Simulation summary

Cs2Tl2Cl3F3 (R3m, #160), Si-on-Tl substitution (site 1 of 2), 1/6 substitution by r2SCAN meta-GGA => net spin moment of the cell 1 μB, largest spin moment on one atom 0.249 μB
Ga2TeSe (P-6m2), Cd substituting for Ga (next to 1 Ga and 3 Te), 1 in 16 by PBEsol+D3(BJ) (remark: doubtful) => net spin moment of the cell 0.000 μB, largest spin moment on one atom 0.000 μB
Bi4Si3O12 (I-43d, #220), neutral vacancy on the Si sublattice, simulation box of 38 atoms by DFT (PBEsol) => net spin moment of the cell 4.002 μB, largest spin moment on one atom 0.564 μB
magnesium cadmium zinc selenide (Mg3CdZn2Se6) (P3m1, #156), neutral vacancy on the Mg sublattice (site 2 of 3), simulation box of 36 atoms by DFT (PBEsol) (remark: doubtful: the moment doesn't fit the electron count, so bands are partly filled on this k-mesh) => net spin moment of the cell 1.556 μB, largest spin moment on one atom 0.236 μB
Ge3Si3N8 (P-6, #174), C-on-N substitution (next to 1 Ge and 2 Si), 6.25% C doping by DFT (PBE) => net spin moment of the cell 1 μB, largest spin moment on one atom 0.878 μB
LiOH, neutral Li vacancy in a sheet, 24-atom cell by PBE+D3(BJ) => net spin moment of the cell 1 μB, largest spin moment on one atom 0.510 μB
Ba2Mn3As2O2 (I-4m2), Ge substituting for As, 1 in 8 by HSE06 hybrid DFT => net spin moment of the cell 19 μB, largest spin moment on one atom 3.980 μB
GaAl6BP8 (P-42m), neutral P vacancy (next to 1 B), 32-atom cell by DFT (PBE) (remark: doubtful) => net spin moment of the cell 0.992 μB